a collision-limit estimate on r2SCAN-D4//PBE0-D3(BJ) gives the gas-phase reaction SnCl2(SMe2) → SnCl2 + Me2S (remark: not checked against measurements) a log10 of an upper bound on the high-pressure rate constant in s⁻¹ (200 °C) of 8.2, a log10 of an upper bound on the high-pressure rate constant in s⁻¹ (300 °C) of 9.9 and a log10 of an upper bound on the high-pressure rate constant in s⁻¹ (400 °C) of 11.1. transition-state theory on HSE06-D3(BJ)//r2SCAN+rVV10 predicts that the reaction C4H12NSi* + H2 → C4H13NSi + H* at a full inhibitor layer of bis(dimethylamino)dimethylsilane (bound by SiMe2(NMe2)2 + H* → SiC4H12N* + C2H7N; 0.7 per nm²) on methylated amorphous SiO2 with 2.8 Si-CH3/nm² and 1.4 OH/nm² (model of SiOCH) (1.45 nm² surface unit cell, gas-phase pressure of 10 Pa) (remark: r2SCAN+rVV10 missed its lab check on layers' densities and losses; one patch of a glass that a learned potential made; the slab may have a lower form) has a Arrhenius activation energy of the reaction from the adsorbed state (250 °C) of 2.58 eV, a log10 of the rate constant of the reaction from the adsorbed state in s⁻¹ (250 °C) of -15.2, a log10 of the reverse rate constant in s⁻¹ (250 °C) of -2.6, a Arrhenius activation energy of desorption of the gaseous product (250 °C) of 0.56 eV, a log10 of the rate constant of desorption of the gaseous product in s⁻¹ (250 °C) of 11.8 and a log10 of the reaction probability per collision (250 °C) of -27.8. r2SCAN+rVV10 predicts that initially bare NiO(100), after replacing 2.9 O per nm² by 2 Cl each (1.38 nm² cell) (remark: a rebuilt layer, which a real surface needn't reach) has a mean Bader charge before the modification (surface Ni bonded to 1 Cl of the added atoms) of 1.24 e, a mean Bader charge after the modification (surface Ni bonded to 1 Cl of the added atoms) of 1.22 e, a mean length of the intact back bonds to O before the modification (surface Ni bonded to 1 Cl of the added atoms) of 2.069 Å and a mean length of the intact back bonds to O after the modification (surface Ni bonded to 1 Cl of the added atoms) of 2.058 Å. PBEsol on HSE06 geometries predicts that the point defect Cl_O in monoclinic zirconia [P21/c] (charge 0, spin 1/2, on the O site with 3 Zr at a mean 2.09 Å, about C1 symmetry, nucleus: Zr with 7 O at 2.03 to 2.32 Å, 4.02 Å from the atom with the most spin) (remark: not checked against measurements) has a quadrupole coupling eQVzz/h of ⁹¹Zr of -27.0 MHz. RPBE + harmonic transition-state theory on rescaled r2SCAN geometries and vibrations predicts that interstitial N diffusion in hafnium [P63/mmc] (slowest diffusion direction, almost isotropic) (remark: the same calculation in r2SCAN missed its lab check on diffusivities) has a log10 of the diffusivity in m²/s (100 °C) of -39.7, a log10 of the diffusivity in m²/s (400 °C) of -24.7, a log10 of the diffusivity in m²/s (800 °C) of -17.7, an activation energy of diffusion (Arrhenius slope at 400 °C) of 2.49 eV and a log10 of the diffusion prefactor D0 in m²/s (400 °C) of -6.1. rev-vdW-DF2 gives substitutional Ti on one Si site 3.1 Å below the Si-terminated PtSi(011) surface (axes chosen so that b < a < c) a height of Ti above the clean surface's top atoms of -2.86 Å, a displacement of Ti from the lattice site of 0.28 Å, a distance from Ti to the nearest Pt of 2.45 Å, a distance from Ti to the nearest Si of 2.94 Å, a Bader charge of Ti of 1.50 e and a largest displacement of a host atom of 0.36 Å. ωB97M-V//ωB97X-D3(BJ) gives the reaction AlCl(OH)(g) + e⁻ → AlCl⁺(g) + OH⁻(g) + e⁻ (remark: not checked against measurements) a thermochemical threshold energy at 0 K of 10.79 eV. ωB97M-V/SMD//B3LYP-D4 predicts that Si-O bond breaking (silylated oxide or low-k film cluster: Si(CH3)3-OSi(OH)3, etching species: H2PO4⁻, solvent: water) (reactants plus 3 explicit H2O, etchant conc. 1 M, direct non-adduct route) (remark: this method missed its lab check) has an electronic energy of the reactant complex relative to the separated reactants of -62.9 kJ/mol, an electronic energy of the transition state relative to the separated reactants (Si-O forms and Si-O breaks) of 50.4 kJ/mol and an electronic energy of the product complex relative to the separated reactants of -58.5 kJ/mol. a collision-limit estimate on CCSD(T)//PBE0-D3(BJ) gives the gas-phase reaction SbCl → Sb + Cl (remark: not checked against measurements) a log10 of an upper bound on the high-pressure rate constant in s⁻¹ (200 °C) of -16.9, a log10 of an upper bound on the high-pressure rate constant in s⁻¹ (300 °C) of -11.4 and a log10 of an upper bound on the high-pressure rate constant in s⁻¹ (400 °C) of -7.6. ωB97M-V//ωB97X-D3(BJ) predicts that the gas-phase dissociation C3F8⁺ → i-C3F7⁺ + F (parent molecule: octafluoropropane) (remark: not checked against measurements) has a dissociation energy at 0 K of 2.73 eV. rev-vdW-DF2 predicts that Al(CH3CH(CH2)CH3)2(Me-amd) adsorbed on Al-terminated θ-CuAl2(001) (Me-amd: N,N'-dimethylacetamidinate) has a shortest bond from adsorbate N to surface Al of 1.96 Å, a shortest bond from adsorbate C to surface Al of 2.12 Å, a longest Al-C bond length within the adsorbate of 2.52 Å, a longest C-C bond length within the adsorbate of 1.54 Å, a Al-N bond length within the adsorbate of 1.99 Å and a longest C-N bond length within the adsorbate of 1.54 Å. r2SCAN-D4//ωB97X-D3(BJ) gives the reaction AcOH(g) + e⁻ → CH3CO⁺(g) + OH⁻(g) + e⁻ (parent molecule: acetic acid) (remark: not checked against measurements) a thermochemical threshold energy at 0 K of 9.98 eV. r2SCAN-D4//ωB97X-D3(BJ) gives the gas-phase ion-pair formation e⁻ + GeMe3(NH2) → GeMe2(NH2)⁺ + CH3⁻ + e⁻ (remark: not checked against measurements) a thermochemical threshold energy at 0 K of 9.20 eV. a collision-limit estimate on PBE0-D3(BJ) predicts that the gas-phase reaction CrO2(NEt2)2 → CrO2(NEt2) + NEt2 (remark: not checked against measurements) has a log10 of an upper bound on the high-pressure rate constant in s⁻¹ (200 °C) of -2.9, a log10 of an upper bound on the high-pressure rate constant in s⁻¹ (300 °C) of 1.3 and a log10 of an upper bound on the high-pressure rate constant in s⁻¹ (400 °C) of 4.2. transition-state theory on ωB97M-V//r2SCAN+rVV10 gives the ligand transfer F* + SiCl4 → Cl* + SiFCl3, which hands Cl to the added Al atom (originally bonded to 5 F) on α-AlF3(01-12) with one added AlF3 unit (1.92 nm² cell) (remark: r2SCAN+rVV10 missed its lab check on barriers; a higher saddle may lie on the way; the barrier may be largely the molecule's release from another site; the products lie above the transition state) a log10 of the rate of crossing the barrier in s⁻¹ (from the gas at 1 Torr, per free site, 150 °C) of -5.2, a log10 of the rate of crossing the barrier in s⁻¹ (from the gas at 1 Torr, per free site, 250 °C) of -3.9, a log10 of the rate of crossing the barrier in s⁻¹ (from the gas at 1 Torr, per free site, 350 °C) of -3.0, a log10 of the rate constant of crossing the barrier in s⁻¹ (from the adsorbed state, 150 °C) of -1.2, a log10 of the rate constant of crossing the barrier in s⁻¹ (from the adsorbed state, 250 °C) of 1.5 and a log10 of the rate constant of crossing the barrier in s⁻¹ (from the adsorbed state, 350 °C) of 3.3. PBEsol on r2SCAN+rVV10 geometries predicts that (001)-oriented polar orthorhombic Hf0.5Zr0.5O2 (space group Pca2_1) between short-circuited titanium-terminated TiN(111) electrodes (8 cation planes thick, ordered alloy, rock-salt TiN strained to fit the film, abrupt single-domain model, polarization counted from cubic fluorite, with 1 O removed for each outermost cation at its top interface) (remark: not checked against measurements; an energy is sensitive to spin) has an energy difference between the polarities (polarized up minus down) of 0.03 J/m².